- amorphous In-Ga oxide (In:Ga = 1:5), O atom (bonded to 3 Ga; 2.63 Å from the defect) at interstitial H (charge +1; as a hydroxyl; nearest metals Ga at 2.4 Å, Ga at 2.6 Å, In at 2.7 Å, Ga at 2.9 Å and Ga at 3.6 Å): HSE06 on r²SCAN geometries (remark: such values missed their lab check; a learned potential made the glass) oxygen-17 quadrupolar coupling C_Q 4.52 MHz
- HCOOH adsorbed on TiN(111), with a full layer of O in the places of the next N, coverage 1.08 per nm², reacted: split into CHO2 (on Ti) and H (on O), 1 O-H bond opened: rev-vdW-DF2 (remark: not checked against measurements; an idealized termination; other products may be lower) adsorption energy with surface reaction, referenced to the gas-phase molecule (exothermic negative) -1.04 eV
- polar orthorhombic (Pca21) ZrO2 with In on 3.12% of the cation sites and Ta on 3.12% of the cation sites, stress-free, one quasi-random Zr30InTaO64 cell, uniform polarization reversal through the tetragonal structure: r²SCAN+rVV10 volume per cation site at the transition state 33.97 Å3, computed band gap (at the transition state) 4.4 eV
- clean Ru(0001) surface, reaction [C4H9S]* + MoCl5 → Cl* + [C4H9S]MoCl4 at a full inhibitor layer of butanethiol (bound by BuSH → C4H9S* + ½ H2; 5.7 per nm²), lateral cell area 1.57 nm², under 10 Pa of gas: transition-state theory on optB88-vdW//r²SCAN+rVV10 (remark: not checked against measurements; each molecule is taken to wait as the bound ion; from a constrained structure, not a true saddle; the adsorbed precursor is ionized, so this holds only at about one per cell; the top may be a constrained point on the way into the layer; with estimated vibrations) log k (base 10, k in s⁻¹) for the surface reaction from the adsorbed state at 400 °C -6.5
- Ca and Hf co-doped wurtzite GaN (4.17% and 4.17% of cation sites, respectively), unstressed, disorder represented by a single Ga44Ca2Hf2N48 quasirandom cell: r²SCAN+rVV10 density ρ 6.192 g/cm3, effective polar phonon frequency perpendicular to c 543 cm⁻¹, effective polar phonon frequency parallel to c 509 cm⁻¹
- the gas-phase oxidative addition Ru(CH2CHCHCH2)(CO)2 + SiH2Cl2 → RuH(CH2CHCHCH2)(SiHCl2)(CO)2: PW6B95-D3(BJ)//ωB97X-D3(BJ) (remark: the same calculation in ωB97M-V missed its lab check on transition metals' reaction enthalpies; a species has a lower, rearranged form; the path may end in a higher isomer of the product) enthalpy of reaction at 298 K -110.7 kJ/mol
- calcium-doped wurtzite ZnO (8.33% of cation sites), zero pressure, one Zn44Ca4O48 SQS, single-domain state: r2SCAN meta-GGA (remark: the same calculation in r2SCAN+rVV10 missed its lab check) d33 piezoelectric coefficient 17.0 pm/V, d31 piezoelectric coefficient -7.8 pm/V, d15 piezoelectric coefficient -12.6 pm/V, substrate-clamped piezoelectric response d33,f along c 7.74 pm/V
- clean Pt(111) surface, reaction Mo(PhEt)2 → C16H19Mo* + H* (by C-H scission; Mo(PhEt)2 = bis(ethylbenzene)molybdenum), lateral cell area 1.07 nm², under 10 Pa of gas: transition-state theory on rev-vdW-DF2//r²SCAN+rVV10 (remark: this method missed its lab check on sticking probabilities; a structure isn't fully relaxed; assumes that the H is carried off; crowded by its periodic images; its electronic state is in doubt; the adsorbed molecule has a nearly broken bond; with estimated vibrations) log10 of the net rate per site in s⁻¹ at 150 °C, ignoring competing reactions 1.0, log10 of the net rate per site in s⁻¹ at 250 °C, ignoring competing reactions 3.6, log10 of the net rate per site in s⁻¹ at 350 °C, ignoring competing reactions 4.1, log10 of the net rate per site in s⁻¹ at 450 °C, ignoring competing reactions 4.0
- Ag_3 supported on non-terminated Si(100) with a p(2×2) buckled-dimer structure, without surface reaction: rev-vdW-DF2 (remark: the same calculation in r2SCAN+rVV10 missed its lab check; may include a change of the surface itself; the heaped form may be barely stable, or a saddle) energy of the heaped or upright form less the flat-lying form 1.11 eV
- gaseous Al(OEt)2, name: diethoxoaluminium: ωB97X-D3(BJ) energy of zero-point vibrations 3.858 eV
- CCHCHCCCHC adsorbed on Ir(211): rev-vdW-DF2 q_ads (Bader) -0.80 e, ΔΦ (after minus before adsorption) at one adsorbate per 1.09 nm² -0.83 eV, highest-frequency harmonic mode of the adsorbate 3101 cm⁻¹
- interstitial hydrogen in amorphous gallium zinc oxide (Ga:Zn = 1:2), 156-atom supercell, sample 4, EF at the CBM, referenced to ½H2: HSE06 (relaxed in HSE06) (remark: a learned potential made the glass; the activation energy is too high, to judge by measurements) sum of the lowest formation energy and the long-range migration barrier, charge +1 0.71 eV
- a single Nb adatom on two layers of pseudomorphic Nb on Ta(110): transition-state theory on r²SCAN+rVV10 (remark: not checked against measurements; functionals disagree on its spin; the added element's arrangement is assumed) Γ_hop per path in the easiest direction at 25 °C 1.7e+08 s⁻¹, Γ_hop per path in the easiest direction at 100 °C 1.1e+09 s⁻¹, Γ_hop per path in the easiest direction at 250 °C 8.9e+09 s⁻¹, Γ_hop per path in the easiest direction at 400 °C 2.9e+10 s⁻¹
- m-ZrO2, iridium replacing zirconium (IrZr), minimum-energy configuration at every charge state: DD-r²SCAN (remark: not checked against measurements) V_rel (q = 0) -1.0 Å3
- the reaction Mo(CH3)I3* + H* → MoI3* + CH4* on Mo(110): harmonic transition-state theory on rev-vdW-DF2 (remark: this method missed its lab check on barriers; a bond is so stretched that an adsorbate may be little more than its pieces; the path may rise further; only an estimate, as no saddle converged) log10 of the reverse reaction rate per site in s⁻¹ at unit coverages and 300 °C 4.8
- gaseous CH3C≡CH, name: propyne: CCSD(T)//ωB97X-D3(BJ) first vertical ionization energy 10.59 eV, adiabatic ionisation energy 10.30 eV
- vapor-phase elimination of atomic H from MgHCl to give MgCl: r²SCAN-D4//ωB97X-D3(BJ) (remark: not checked against measurements) BDE at 0 K 2.81 eV
- InGaZnO4 [No. 10], aluminum–magnesium defect pair (AlZn–MgZn), Ga and Zn ordered in rows, charge +1, atom: Mg with 5 O at 1.96 to 2.19 Å, part of the defect: HSE06 ΔSCF on r²SCAN geometries (remark: such values missed their lab check, which had only other elements; the frozen core may make Mg's shifts 10 to 20% too large) Mg 2p BE shift referenced to the magnesium-on-zinc defect with charge 0 0.40 eV
- amorphous indium gallium oxide with an atomic In:Ga ratio of 3:1, O atom (bonded to 3 In and 1 Ga; 2.94 Å from the defect) at an O vacancy holding two H (charge 0; as two H on metals; the missing O was bonded to 1 In and 2 Ga; nearest metals Ga at 1.8 Å, In at 2.2 Å, Ga at 2.5 Å, Ga at 2.9 Å and Ga at 3.5 Å): HSE06 on r²SCAN geometries (remark: such values missed their lab check; a learned potential made the glass) oxygen-17 quadrupolar coupling C_Q 2.98 MHz
- Li and P co-doped wurtzite AlN (8.33% and 8.33% of cation sites, respectively), unstressed, disorder represented by a single Al40Li4P4N48 quasirandom cell: DFT-LDA basal-plane static dielectric constant at fixed strain 9.11, low-frequency dielectric constant for E ∥ c, clamped cell 11.75
- F adsorbed on clean InP(110), coverage 2.7 nm⁻², surface unit cell of 1.47 nm²: HSE06//r²SCAN+rVV10 (remark: a rebuilt layer, which a real surface needn't reach; r2SCAN+rVV10 missed its lab check on level shifts) VBM of the upper half of the slab vs. vacuum -5.64 eV, vacuum-referenced CBM projected on the upper half of the slab -3.72 eV
- S at the Rh(111)/3C-SiC(111) coincidence interface with Si-terminated SiC, one solute per 0.75 nm² of interface, lattice-matched at 4:3 surface cells with a 30° twist, mismatch strain of 0.7% and 0.7% taken up by SiC: GGA-PBEsol (remark: the same calculation in r2SCAN missed its lab check; an idealized interface, with no sites tried inside the SiC; the conductor would break within itself first; includes a transfer of charge that parted faces wouldn't have) change in ideal work of separation per segregant atom, Rice-Wang thermodynamic model, segregant on the SiC fracture surface (negative if embrittling) -3.09 eV
- NiSi (MnP-type), (110) twin boundary, Cu on Si site, Si-site substitution, d = 3.3 Å from the GB plane, GB area per solute 0.68 nm²: r2SCAN meta-GGA (remark: not checked against measurements) E_seg vs. substitutional solute in bulk NiSi (E_seg < 0: segregation favored) -0.05 eV
- α-cristobalite SiO2 (101) with silanol number αOH = 4.9 nm⁻² (single silanols), surface O atom (bonded to H and Si, and to Mo of the adsorbate; level with the adsorbate-free surface's top heavy atom) beside the adsorbed product of the step O-MoCl2(OH)2* + H2O → O-MoCl(OH)3* + HCl (earlier: MoCl5 binds at O-H and loses Cl as HCl, then H2O replaces the grafted group's Cl with OH, releasing HCl (twice)), adsorbate coverage of 0.61 per nm²: HSE06 ΔSCF on r²SCAN+rVV10 geometries (remark: its lab check passed, but had no case like this; the product may have lower forms) O 1s BE (vs. E_vac of the adsorbate-free surface, one-point calibration to experiment) 539.03 eV, XPS chemical shift of O 1s from the substrate component 1.08 eV